GGA-PBEsol gives substitutional Te on the Si site (site 2 of 2) in alpha-silicon nitride (1-in-12 replacement) a substitution energy E_sub of 7.72 eV.